Compound; Symmetry; System; Functional; Remark; Result
hexagonal HgZnS2; P6_3mc; +1.5% uniaxial strain along [1-100]; DFT (r2SCAN); -; mean lateral strain ε_lat -0.492 %
monoclinic InScAl2Se6; Cm; -; MACE-MPA-0+D3(BJ) (machine-learned potential); without LO-TO splitting; maximum zone-center phonon frequency (no LO-TO splitting) 354 1/cm